Calculated properties

We ran BEEF-vdW on Mg2Zn3SeTe4 (space group R3m) and found that its theoretical band gap is 1.3 eV.